Simulation summary

We ran DFT (LDA) on the hexagonal AuAg3(0001) surface [P63/mmc, #194] (4.7 Å film) and found that its work function is 5.11 eV.

When the orthorhombic CaBi2(001) surface [Cmcm, #63] (4.5 Å film) is calculated with DFT-PBEsol, the work function is 3.76 eV.

When rhombohedral BiSbSeTe2 [R3m, #160] is calculated with PBE+D3(BJ), the cell length a is 4.238 Å, the length of lattice vector c is 29.44 Å, the ρ_calc is 7.235 g/cm3, the nearest-neighbor distance averaged over all atoms is 3.013 Å and the average layer-to-layer distance is 9.813 Å.

When the tetragonal WGeSi(100) surface [I4mm, #107] (4.9 Å film) is calculated with optB88-vdW, the theoretical bandgap energy is 0.00 eV.